Calculations on aluminum orthophosphate (AlPO₄) (C2) (temperature: 1200) with PET-MAD corrected by r2SCAN, by heating in classical dynamics yield a first structural phase transition temperature (change in average-structure symmetry, MD with a DFT-corrected MLIP) of 112 K.